NiAs-type titanium arsenide, (0001)-plane biaxial strain: +1.6% / MS2 / atomic volume 17.6 Å³/atom